First-principles data

vdW-DF3-opt2 run on CdBeTe2 (I-42d) finished: theoretical density = 5.61 g/cc, formation energy ΔEcp relative to the most competing phases = 18 meV atom⁻¹
r2SCAN run on monoclinic Sn₅O₂(PO₄)₂ (C2, no. 5) finished: theoretical density = 4.50 g/cc, formation energy ΔEcp relative to the most competing phases = 70 meV atom⁻¹, energy of cohesion = 4.81 eV per atom
r2SCAN run on tetragonal Mg₂Hg₂Al (I4mm, no. 107) finished: theoretical density = 7.87 g/cc, formation energy ΔEcp relative to the most competing phases = 112 meV atom⁻¹, energy of cohesion = 1.66 eV per atom, N(EF) = 0.30 per eV per atom
r²SCAN+D4 run on monoclinic TaIO₂F₄ (C2, no. 5) finished: theoretical density = 5.36 g/cc, formation energy ΔEcp relative to the most competing phases = 53 meV atom⁻¹
r²SCAN+rVV10 run on TlI3 (C2/m) finished: theoretical density = 5.80 g/cc, formation energy ΔEcp relative to the most competing phases = 43 meV atom⁻¹, energy of cohesion = 2.02 eV per atom
r2SCAN run on LiZr2PTe2 (R-3m) finished: theoretical density = 5.83 g/cc, formation energy ΔEcp relative to the most competing phases = -55 meV atom⁻¹, energy of cohesion = 4.81 eV per atom, N(EF) = 0.28 per eV per atom
PBE run on hexagonal SnTaSe₂ (P6̄m2, no. 187) finished: theoretical density = 7.90 g/cc, formation energy ΔEcp relative to the most competing phases = 11 meV atom⁻¹, energy of cohesion = 4.76 eV per atom, N(EF) = 0.40 per eV per atom
r2SCAN run on AgC4N3 (Ima2) finished: theoretical density = 2.63 g/cc, formation energy ΔEcp relative to the most competing phases = 506 meV atom⁻¹, energy of cohesion = 5.46 eV per atom
r2SCAN run on TbCdBiTe (P3m1) finished: theoretical density = 7.42 g/cc, formation energy ΔEcp relative to the most competing phases = 69 meV atom⁻¹
r2SCAN run on NASICON-type RbHf₂(PO₄)₃ finished: theoretical density = 4.57 g/cc, formation energy ΔEcp relative to the most competing phases = -48 meV atom⁻¹, energy of cohesion = 6.21 eV per atom; vs measured: density = 4.59 g/cm³ (single crystal, directly measured density)
r²SCAN+rVV10 run on monoclinic RbSbSe₂ (C2/c, no. 15) finished: theoretical density = 4.28 g/cc, formation energy ΔEcp relative to the most competing phases = 20 meV atom⁻¹, energy of cohesion = 3.06 eV per atom
PBE run on cubic KLi₂As (Fm3̄m, no. 225) finished: theoretical density = 2.65 g/cc, formation energy ΔEcp relative to the most competing phases = 137 meV atom⁻¹, energy of cohesion = 2.23 eV per atom
r²SCAN+rVV10 run on tetragonal SmTeF (P4/nmm, no. 129) finished: theoretical density = 7.71 g/cc
PBEsol run on tetragonal LaNi₂Sb₂ (P4/nmm, no. 129) finished: theoretical density = 8.44 g/cc, N(EF) = 0.43 per eV per atom
r2SCAN run on K4Nb3SbO12 (Cm) finished: theoretical density = 4.89 g/cc, energy of cohesion = 5.49 eV per atom
r2SCAN run on Cs2SnGeBr6 (P21/m) finished: theoretical density = 3.88 g/cc, formation energy ΔEcp relative to the most competing phases = 16 meV atom⁻¹, energy of cohesion = 2.94 eV per atom
r²SCAN+D4 run on rhombohedral CdCl₂ (R3̄m, no. 166) finished: theoretical density = 4.04 g/cc, formation energy ΔEcp relative to the most competing phases = -135 meV atom⁻¹; vs measured: density = 4.1 g/cm³
r2SCAN run on triclinic Ag₃HgAsO₄ (P1, no. 1) finished: theoretical density = 7.92 g/cc, formation energy ΔEcp relative to the most competing phases = -20 meV atom⁻¹, energy of cohesion = 3.31 eV per atom
r2SCAN run on Li3AlF6 (C2/m) finished: theoretical density = 2.73 g/cc, energy of cohesion = 4.79 eV per atom
r²SCAN+rVV10 run on RbF3 (R-3m) finished: theoretical density = 3.72 g/cc, formation energy ΔEcp relative to the most competing phases = -28 meV atom⁻¹, energy of cohesion = 2.49 eV per atom
r2SCAN run on triclinic RuMo₂Se₄ (P1̄, no. 2) finished: theoretical density = 6.64 g/cc, formation energy ΔEcp relative to the most competing phases = -33 meV atom⁻¹, energy of cohesion = 4.63 eV per atom
PBEsol run on tetragonal SrPtBe₂Si (I4mm, no. 107) finished: theoretical density = 6.76 g/cc, N(EF) = 0.32 per eV per atom
r²SCAN+rVV10 run on rhombohedral H₃BO₃ (R3̄, no. 148) finished: theoretical density = 1.65 g/cc, formation energy ΔEcp relative to the most competing phases = 7 meV atom⁻¹, energy of cohesion = 4.75 eV per atom; vs measured: H3BO3 (sassolite, triclinic, P-1): density = 1.48 g/cm³; H3BO3 (P-1): cohesive energy = 3057.5 kJ/mol (298.15 K, enthalpy of atomisation at 298 K)
r²SCAN+rVV10 run on BaCu2Si (P63/mmc) finished: theoretical density = 5.81 g/cc, formation energy ΔEcp relative to the most competing phases = -10 meV atom⁻¹, energy of cohesion = 4.12 eV per atom, N(EF) = 0.38 per eV per atom